crystal  space group  system  theory  remark  result
lattice diffusion of Fe in Cu  -  -  r2SCAN meta-GGA  this method missed its lab check  substitutional Fe energy relative to the most stable Fe site there 0.00 eV; energy of the Fe_Cu–v_Cu pair above the most favourable Fe configuration there 1.14 eV
•Ge(Ge)_3 with added OH near the interface between GeO2 and Ge(001)  -  1.5 Å from interface 2 on the Ge side  HISS  one site in one model; the site was built around H, so may be tight; a lower structure may be missing; not checked against measurements  ΔE_rxn for passivation against O2 and H2 molecules at a mid-gap EF of Ge (negative exothermic) -3.30 eV; passivation energy with H2O, releasing 1/2 H2 (negative if exothermic, Fermi level at Ge midgap) -0.54 eV
4H-carborundum  P63mc  Mg–Si complex (Mg_Si–Si_C), 4H polytype, charge +3, spin 1/2, on the quasi-cubic site of C and the quasi-cubic site of Si, about Cs symmetry, nucleus: Mg with 3 C at 2.15 to 2.52 Å and 3 Si at 2.37 to 2.39 Å, part of the defect, 2.37 Å from the atom with the most spin  PBEsol on HSE06 geometries  the sign means little, as η is near 1  ²⁵Mg nuclear quadrupole coupling constant -15.4 MHz
amorphous In-Ga-Zn-O (In:Ga:Zn = 1:4:1)  -  In atom (bonded to 6 O; 3.93 Å from the defect) at an O vacancy (charge 0; the missing O was bonded to 2 Ga; nearest metals Ga at 1.7 Å, Ga at 1.7 Å, Zn at 2.7 Å, Ga at 2.9 Å and Zn at 3.1 Å)  r2SCAN meta-GGA  such values missed their lab check, which had only other elements; a learned potential made the glass  indium-115 quadrupolar coupling C_Q 105 MHz; quadrupolar asymmetry 0.71
a free-standing (111) film of 6 cation layers cut from monoclinic (P21/c) HfO2  -  bare, doped with 2 La for Hf and 1 O vacancy per 49 Å² cell, dopants in the second cation layer  r2SCAN+rVV10  not checked against measurements; the k-mesh can miss a band edge  ionization energy (IE) on the side nearer the dopant atoms 6.29 eV; IE (face away from the dopants) 7.18 eV; E_vac − E_CBM at the surface near the dopants 2.48 eV; E_vac − E_CBM at the far surface 3.37 eV; calculated energy band gap (counting any surface states) 3.81 eV
pristine Rh(111) slab  -  band of the symmetric Mo-O stretch of O bonded to Mo and Rh (one mode per cell) at the reacting site before the step MoO2Cl* → MoO2* + Cl* (earlier: MoO2Cl2 dissociates at its bond to Cl), in-plane cell area of 1.0 nm²  r2SCAN+rVV10  not checked against measurements  IR band intensity per simulation cell (electric field along the surface normal) 1.5 km/mol
cubic Mo3Si (trimolybdenum silicide)  Pm-3n  Hf substituting for Mo (Hf_Mo), chemical-potential range limited by precipitation of the pure elements or by vacancies forming spontaneously, without other compounds as competing phases  optB86b-vdW on r2SCAN geometries  not checked against measurements  solution energy of Hf under Mo-rich conditions, relative to bulk Hf -0.13 eV; solution energy of Hf under Si-rich conditions, relative to bulk Hf -0.54 eV
clean rutile GeO2(110)  -  ordered monolayer of the amine C18H39N (R-NH2 → RNH2*, R = octadecyl), areal density 2.8 nm⁻², 1-molecule supercell  optB88-vdW on rev-vdW-DF2 geometries  this kind of calculation missed its lab check; sensitive to the slab's thickness; such changes were mostly too negative  vacuum level shift ΔE_vac on coating, excluding band bending -2.76 eV
subsurface F interstitial in NiSi(010) (Ni/Si termination)  -  b < a < c setting, least strongly bound F of an adlayer of 5.2 nm⁻² (3/cell), others kept on the surface, lowest-energy site at 2.15 to 4.3 Å depth  RPBE on rescaled rev-vdW-DF2 geometries  the same calculation in rev-vdW-DF2 missed its lab check on pure metals  energy difference ΔE with respect to F at the surface adsorption site 4.29 eV
reaction Ru(PhEt)(chd)* → Ru(cyclo[CH2CHCHCHCHCH])(PhEt)* + H* on Ru(10-15) precovered with 11.8 H per nm²  -  1.69 nm² cell, PhEt: ethylbenzene, chd: 1,3-cyclohexadiene  optB88-vdW//rev-vdW-DF2  the same calculation in rev-vdW-DF2 missed its lab check on clean surfaces' barriers; an adsorbate's ring lies on the surface, and has nearly left its metal; the barrier may be too low, as DFT didn't follow the whole path  forward activation barrier from the adsorbed reactant 0.47 eV
GaP (F-43m) with Ge on 1.56% of the Ga sites (3.9×10²⁰ cm⁻³)  -  periodic array of neutral dopants, at the undoped r2SCAN lattice, no spin-orbit coupling  LAK on r2SCAN geometries  not checked against measurements; its carriers are neither clearly free nor bound  VBM energy of the doped crystal relative to the pristine VBM, after alignment at the host cores -0.017 eV; remaining spectral weight at the top of the valence band 100 %; percentage contribution of germanium to the valence band maximum (VBM) 0.2 %; VB edge exchange splitting (minority spin minus majority spin) 0.001 eV
rhombohedral Bi2Se3  R-3m  interstitial Pt  HSE06 hybrid DFT  a lower state may be missing; spin-orbit coupling matters here, and is left out; less sure for a partly filled d or f shell; a charge may not be stable; this method missed its lab check  transition level ε(2+/4+) measured from the VBM 0.19 eV; transition level ε(2+/4+) measured down from the CBM 0.65 eV
Al vacancy near the interface of SiO2 on the polar faces of Al0.25Ga0.75N  -  depth 5.9 Å into Al0.25Ga0.75N from interface 1 (metal-face Al0.25Ga0.75N(0001)/SiO2 interface), bonded to 4 N  HSE06 hybrid DFT  one site in one model; not converged with the cell's size; an unsure charge correction; this method missed its lab check  effective U for charge state -2 0.50 eV
In2O3 with an amorphous structure  -  O atom (bonded to 3 In at 2.07 to 2.22 Å), sample 7, generated by quenching, no defect introduced  r2SCAN with semicore states  such values missed their lab check; a learned potential made the glass  ¹⁷O quadrupole coupling constant (C_Q) 5.46 MHz
hydroxylated monoclinic ZrO2(001), with 7.5 bridging OH per nm²  -  reaction O-Zr(NMe2)3* + H2O → O-Zr(NMe2)2(OH)* + HNMe2 (co-reactant's ligand exchange; following O-H* + Zr(NMe2)4 → O-Zr(NMe2)3* + HNMe2; the grafted Zr is bonded to two O and one OH of the surface), 1.07 nm² cell  transition-state theory on RPBE//r2SCAN+rVV10  r2SCAN+rVV10 missed its lab check on barriers; a higher saddle may lie on the way; a lower path may exist; the barrier may be largely the molecule's release from another site  log_10 r for barrier crossing from the gas phase (r in s⁻¹ per unoccupied site, p = 1 Torr, T = 100 °C) -9.9; log_10 r for barrier crossing from the gas phase (r in s⁻¹ per unoccupied site, p = 1 Torr, T = 200 °C) -7.5; log_10 r for barrier crossing from the gas phase (r in s⁻¹ per unoccupied site, p = 1 Torr, T = 300 °C) -5.9; log_10 r for barrier crossing from the gas phase (r in s⁻¹ per unoccupied site, p = 1 Torr, T = 400 °C) -4.7
bare W(110)  -  band of the Mo-O stretch of O bonded to Mo and two W (mixed with the symmetric W-O stretch of O bonded to Mo and two W; one mode per cell) at the reacting site before the step MoO2Cl* → MoO2* + Cl* (earlier: MoO2Cl2 dissociates at its bond to Cl), 1.1 nm² cell  r2SCAN+rVV10  other bonds also changed, which the equation doesn't show  average length of the bonds undergoing the stretching vibration 1.947 angstrom; longitudinal Cartesian force constant between the bonded atoms 12.0 eV/Å²; contrib. of named motion to band 71 %
the reaction SiCl3F* → SiCl2F* + Cl* on Co/Si-terminated CoSi2(110)  -  -  harmonic transition-state theory on optB88-vdW//rev-vdW-DF2  the same calculation in rev-vdW-DF2 missed its lab check on barriers  200 °C forward rate constant, log10(k/s⁻¹) 6.6; 300 °C forward rate constant, log10(k/s⁻¹) 7.6; 400 °C forward rate constant, log10(k/s⁻¹) 8.2; log10(k_rev/s⁻¹) at 300 °C, per site at unit coverages 0.8; log10 of the reaction probability per gas-surface collision at 300 °C -4.4
an As vacancy near the interface of Al2O3 on As-terminated GaAs(001)  -  6.5 Å into the GaAs from interface 1, the upper As-terminated (001) face of GaAs against Al2O3, at a site bonded to 4 Ga  HSE06 hybrid DFT  one site in one model; a metastable level; the defect moves or rebonds away from this site; not converged with the cell's size; this method missed its lab check  ε_vert(-2→-3) − E_VBM(GaAs) 0.81 eV; structural relaxation energy after vertical charging, q = -2 to q = -3 0.26 eV; ε_vert(-3→-2) − E_VBM(GaAs) 0.44 eV; structural relaxation energy after vertical charging, q = -3 to q = -2 0.11 eV; ΔQ (-2/-3) 3.3 amu^½ Å
amorphous InGaO_x (In/Ga = 1/1)  -  O atom (bonded to 4 In; 2.99 Å from the defect) at interstitial H (charge +1; as a hydroxyl; nearest metals In at 2.7 Å, In at 2.7 Å, In at 2.8 Å, Ga at 3.0 Å and Ga at 3.4 Å)  LAK on r2SCAN geometries  such values missed their lab check; a learned potential made the glass  ¹⁷O quadrupole coupling constant (C_Q) 1.45 MHz
β phase of the c(4×4) reconstruction of clean AlAs(001)  -  reaction SiH4(g) → SiH3* + H* (dissociative adsorption) at the two atoms of one dimer (bare As and bare As), dimer in the middle of its block, 1.28 nm² surface cell  transition-state theory on r2SCAN+rVV10  this method missed its lab check on barriers  log_10 r for barrier crossing from the gas phase (r in s⁻¹ per unoccupied site, p = 1 Torr, T = 400 °C) -6.8; log_10 r for barrier crossing from the gas phase (r in s⁻¹ per unoccupied site, p = 1 Torr, T = 550 °C) -4.9; log_10 r for barrier crossing from the gas phase (r in s⁻¹ per unoccupied site, p = 1 Torr, T = 700 °C) -3.5; log10 of the rate constant (s⁻¹) for reaction from the adsorbed state at 400 °C 0.4
S_Cu substitution at the metastable configuration of the coincidence-site-lattice interface between Al-terminated θ-CuAl2(001) and Ta-terminated WC-type TaN(0001)  -  substituting for Cu 2.1 Å from the interface plane, one solute atom per 1.08 nm², matched at 3:15 surface cells, rotated by 15°, TaN strained by 0.1% and -3.7%  r2SCAN meta-GGA  not checked against measurements; an idealized interface, with no sites tried inside the TaN; the clean interface may be only metastable  segregation energy from its most stable form, off the lattice sites beside an empty Cu site, in bulk CuAl2 (negative if bound) -1.19 eV
B atom occupying an Mo site in amorphous MoN  -  sample mean, one value per site  r2SCAN meta-GGA  not checked against measurements; a learned potential made the glass; other atoms move most in some hops; some hops don't start from their lowest state; the glass settled further at some sites; sites were chosen for an easy hop of the host's atom  vacancy exchange barrier with a neighboring Mo vacancy 0.69 eV
aqueous-phase conversion of [Ce(C6H6O7)(H2O)6]⁺ to [Ce(C6H5O7)(H2O)6] with release of H⁺  -  ligand, in any protonation state: citrate  ωB97M-V/SMD//B3LYP-D4 with no outer waters and a literature proton hydration energy  this method missed its lab check; the method's mean absolute error on like measurements is 4.1 log units  dissociation constant (pKa, 25 °C) 3.3; ΔrG⦵(25 °C) 19.0 kJ mol⁻¹
amorphous InGaZnO4 with 6.9 OH per nm²  -  Al atom (in AlCl; bonded to Cl, and to 3 O of the surface) of the adsorbed product of the step O-H* + O-AlCl2* → (O)2AlCl* + HCl (earlier: AlCl3 monomer binds at O-H and loses Cl as HCl), coverage 0.86 per nm²  r2SCAN ΔSCF on r2SCAN+rVV10 geometries  its lab check passed, but had no case like this; one small patch, and a learned potential made the glass; the surface is metastable, as it has a lower form; its calibration, in a metal, may not carry over; the product may have lower forms  Al 2p3/2 BE (vs. E_vac of the adsorbate-free surface, one-point calibration to experiment) 78.40 eV